Calculated properties

r2SCAN meta-GGA predicts that V6CrMn2 [No. 12] has a density of states at the Fermi energy of 0.93 per eV per atom.
r2SCAN+U gives Cs2KMo3F12 [No. 166] a Weiss constant θ of -5.8 K.
r2SCAN meta-GGA predicts that LiCuO [No. 139] has a bulk modulus K of 80 GPa.
r2SCAN meta-GGA gives PtZn3 [No. 59] a volume per atom of 14.0 A^3/atom.
r2SCAN meta-GGA predicts that La5YAu6 [No. 71] has a CIELAB lightness L* of 84, an a* (CIELAB colour) of -10, a color parameter b* of 16 and a metric chroma C*_ab of 19.
r2SCAN+U gives CoMn4O8 [No. 12] a d ln M/d ln V of 0.19 and a bulk modulus under hydrostatic loading of 96.0 GPa.
r2SCAN+U gives chenite Pb4Cu(SO4)2(OH)6 a Weiss constant θ of 0.26 K.
r2SCAN+rVV10 gives TlAcI [R-3m] an electron effective mass m* of 0.54 m0.